Computed values

Task: estimate the rev-vdW-DF2 result for CCHCHCCCHC on Ir(211).
Answer: shortest interfacial C–Ir bond, adsorbate C to surface Ir 1.99 angstrom and maximum C-C bond length within the adsorbate 1.45 angstrom